Calculated properties

the Si-H bond of SiH2(SiH3)-H, a model cluster for silicon, oxidized by aqueous H2O2 in the presence of HF (+3 explicit H2O, [etchant] = 1 mol/L, preassociated, alternative to the lowest path, single-step oxidation) was studied in r²SCAN-D4/SMD//B3LYP-D4 (remark: this method missed its lab check), where its overall free-energy barrier ΔG‡ (25 °C, largest climb from the reactants or any earlier minimum) equals 100.0 kJ mol⁻¹.
Within ωB97M-V/C-PCM//B3LYP-D4, the aqueous cleavage of the Si-O bond of SiF-O at a bridgehead of the cage Si(OSiH2O)3SiH (a cluster model of SiO2) by HF2⁻ (3 further explicit waters, etchant at 1 mol/L, an alternative to the lowest path found, associative path) (remark: this method missed its lab check) is found to have an overall free-energy barrier ΔG‡ (25 °C, largest climb from the reactants or any earlier minimum) of 49.3 kJ mol⁻¹.
Within ωB97M-V/SMD//B3LYP-D4, the cleavage of the Si–Ge bond by aqueous OH⁻ in the Si(GeH3)(OH)2-GeH3 cluster model of SiGe (no extra explicit waters, [etchant] = 1 mol/L, by an associative mechanism) (remark: this method missed its lab check; with so few waters the barrier may be far off; ωB97M-V's barriers for Ge and SiGe are far above those from measured etch rates) is found to have an overall free-energy barrier ΔG‡ (25 °C, largest climb from the reactants or any earlier minimum) of 54.6 kJ mol⁻¹ and a log10 of the pseudo-first-order Eyring rate constant per bond in s⁻¹ at 25 °C and 1 mol/L etchant of 3.2.
the NH3-facilitated reaction of water with Si(SiH3)2F-SiH3 (a silicon cluster model) that breaks the Si–Si bond in aqueous solution (plus 3 explicit H2O, etchant conc. 1 M, proceeding associatively on a path other than the lowest found) was studied in LC-ωPBE-D3(BJ)/SMD//B3LYP-D4 (remark: this method missed its lab check), where its overall free-energy barrier ΔG‡ (25 °C, largest climb from the reactants or any earlier minimum) equals 70.3 kJ mol⁻¹.
the aqueous cleavage of the In-O bond of In(OH)2(H2O)-OZn(OH)(H2O)2 (a cluster model of an oxide of In, Ga, Zn or Sn, such as IGZO or ITO) by acid hydrolysis with H3O⁺ (3 additional explicit water molecules, 1 M etchant, hydrolysis) was studied in ωB97M-V/C-PCM//B3LYP-D4 (remark: this method missed its lab check; the metal has fewer neighbors than in many solids, so may react far more easily than its film; the metal may hold too few waters; ωB97M-V's barriers on metals are below measured ones; forms with a further bridge, which can be much lower, were left out), where its overall free-energy barrier ΔG‡ (25 °C, largest climb from the reactants or any earlier minimum) equals 38.7 kJ mol⁻¹ and its log10 of the pseudo-first-order Eyring rate constant per bond in s⁻¹ at 25 °C and 1 mol/L etchant equals 6.0.
the aqueous cleavage of the Si-N bond of Si(SiH3)3-NHSiH3 (a cluster model of silicon-rich nitride) by water (+3 explicit H2O, pure H2O, associative) was studied in ωB97M-V/C-PCM//B3LYP-D4 (remark: this method missed its lab check; ωB97M-V's Si-N barriers are far below those from measured etch rates), where its overall free-energy barrier ΔG‡ (25 °C, largest climb from the reactants or any earlier minimum) equals 112.0 kJ mol⁻¹ and its log10 of the reaction rate per bond in 1/s from the Eyring equation for pure water at 25 °C equals -6.8.
Within PBE0-D3(BJ)/SMD//B3LYP-D4, the cleavage of the Si-N bond in Si(NHSiH3)(NH2)2-NHSiH3 (Si3N4 cluster model) by aqueous HF in the presence of HCl (1 M pre-complexed etchant, +3 explicit H2O, associative route) (remark: this method missed its lab check; probably overstates the barrier, as another protonated group would leave first; ωB97M-V's Si-N barriers are far below those from measured etch rates) is found to have an overall free-energy barrier ΔG‡ (25 °C, largest climb from the reactants or any earlier minimum) of 50.1 kJ mol⁻¹ and a common logarithm of the transition-state theory (TST) rate per bond per second with 1 molar pre-associated etchant at 25 °C of 4.0.
the aqueous oxidation of the Si-Ge bond of SiH(GeH3)(OH)-GeH3 (a cluster model of SiGe) by H2O2 with NH3 (3 further explicit waters, etchant at 1 mol/L, its parts already together, multistep oxidation) was studied in r²SCAN-D4/SMD//B3LYP-D4 (remark: this method missed its lab check; ωB97M-V's barriers for Ge and SiGe are far above those from measured etch rates), where its overall free-energy barrier ΔG‡ (25 °C, largest climb from the reactants or any earlier minimum) equals 30.6 kJ mol⁻¹ and its common logarithm of the transition-state theory (TST) rate per bond per second with 1 molar pre-associated etchant at 25 °C equals 7.4.